Simulation summary

[PBEsol] barium iridium phosphide BaIr2P2 (I4/mmm), (101) face, thickness t = 3.8 Å: γ_surf = 1.29 J m-2
[r2SCAN] Ag2PdO2 (Immm), (010) surface, 6.8 Å film: γ_surf = 0.95 J m-2
[WC] Br4F2Mg3 (I4/mmm), (100) face, thickness t = 11.6 Å (remark: doubtful: it includes the strain energy of another functional's geometry): γ_surf = 0.18 J m-2
[PW91] BaTeS2 (P-421m), (100) surface, 14.4 Å film (remark: doubtful: it includes the strain energy of another functional's geometry): γ_surf = 0.27 J m-2
[PBE] lithium gold phosphide Li2AuP (P6_3/mmc), (0001) face, thickness t = 7.8 Å: γ_surf = 0.39 J m-2
[PBEsol] gallium niobium carbide GaNbC2 (P6_3mc), (10-10) face, thickness t = 14.9 Å (remark: doubtful: it includes the strain energy of another functional's geometry): γ_surf = 1.82 J m-2
[PBEsol] CGeSi2 (P3m1), (11-20) face, thickness t = 8.6 Å: γ_surf = 0.38 J m-2
[PET-OMat-S+D3(BJ) (machine-learned potential)] H3ISr2 (P-3m1), (11-20) face, thickness t = 4.2 Å: γ_surf = 0.54 J m-2
[r2SCAN+SOC] intermetallic TiWAl4 (Amm2), (010) face, thickness t = 5.8 Å (remark: doubtful: it includes the strain energy of another functional's geometry): γ_surf = 1.93 J m-2
[r2SCAN] PtAu (P-6m2), (11-20) surface, 8.3 Å film: γ_surf = 1.48 J m-2
[MACE-MPA-0 (machine-learned potential)] CsMn2P2 (I4/mmm), (101) surface, 11.1 Å film: γ_surf = 0.81 J m-2
[MACE-MPA-0 (machine-learned potential)] tantalum molybdenum carbide TaMoC2 (P-6m2), (11-20) face, thickness t = 8.9 Å: γ_surf = 2.83 J m-2
[PBEsol] hafnium antimonide Hf3Sb (P6_3/mmc), (0001) face, thickness t = 10.3 Å (remark: doubtful: it includes the strain energy of another functional's geometry): γ_surf = 1.31 J m-2
[LDA] ordered Mg0.5Zn0.5O (I4_1/amd), (001) face, thickness t = 6.5 Å (remark: doubtful: it includes the strain energy of another functional's geometry): γ_surf = 1.10 J m-2
[LDA] GaAlAs2 (C2), (100) surface, 8.1 Å film (remark: doubtful: it includes the strain energy of another functional's geometry): γ_surf = 0.85 J m-2
[PW91] tin antimonide (P4/mmm), (110) face, thickness t = 8.7 Å: γ_surf = 0.41 J m-2
[SevenNet-l3i5 (machine-learned potential)] α-copper indium diselenide, (110) face, thickness t = 6.2 Å: γ_surf = 0.29 J m-2
[MACE-MPA-0 (machine-learned potential)] titanium ruthenium oxide TiRuO4 (Cmmm), (010) face, thickness t = 13.2 Å: γ_surf = 0.37 J m-2
[r2SCAN] PdNiSi2 (Pmc21), (010) surface, 17.5 Å film (remark: doubtful: it includes the strain energy of another functional's geometry): γ_surf = 1.85 J m-2
[WC] ordered PbS0.5Se0.5 (R-3m), (11-20) face, thickness t = 8.5 Å (remark: doubtful: it includes the strain energy of another functional's geometry): γ_surf = 0.45 J m-2
[PBEsol] aluminium tantalate (C2/m), (100) face, thickness t = 11.6 Å: γ_surf = 1.53 J m-2
[PET-MAD-S 1.6 (machine-learned potential)] intermetallic PtCu2 (C2/m), (100) face, thickness t = 7.9 Å: γ_surf = 2.04 J m-2
[PBEsol] AuAg3 (P63/mmc), (0001) surface, 4.7 Å film: γ_surf = 0.97 J m-2
[PBEsol] Cd2SeTe2Zn (Imm2), (010) face, thickness t = 8.7 Å (remark: doubtful: it includes the strain energy of another functional's geometry): γ_surf = 0.31 J m-2
[SevenNet-l3i5 (machine-learned potential)] iridium platinum silicide IrPtSi2 (P2_1/m), (010) face, thickness t = 5.3 Å: γ_surf = 1.55 J m-2
[PW91] zincblende magnesium selenide, (110) face, thickness t = 6.3 Å (remark: doubtful: it includes the strain energy of another functional's geometry): γ_surf = 0.47 J m-2
[RPBE] rocksalt lanthanum monotelluride, (001) face, thickness t = 19.5 Å (remark: doubtful: it includes the strain energy of another functional's geometry): γ_surf = 0.24 J m-2
[MACE-MPA-0+D3(BJ) (machine-learned potential)] ordered Hf0.5Zr0.5O2 (I4_1/a), (110) face, thickness t = 7.1 Å: γ_surf = 1.30 J m-2
[revTPSS] Sc3InAlN5 (Imm2), (010) surface, 6.7 Å film (remark: doubtful: it includes the strain energy of another functional's geometry): γ_surf = 1.14 J m-2
[r2SCAN+rVV10] lithium orthothiophosphate (I-42m), (100) face, thickness t = 13.9 Å: γ_surf = 0.63 J m-2
[LDA] B2NP (R3m), (11-20) face, thickness t = 8.7 Å (remark: doubtful: it includes the strain energy of another functional's geometry): γ_surf = 0.79 J m-2
[PET-OMat-S (machine-learned potential)] Tl2AlInSe4 (I-42m), (100) surface, 12.0 Å film: γ_surf = 0.11 J m-2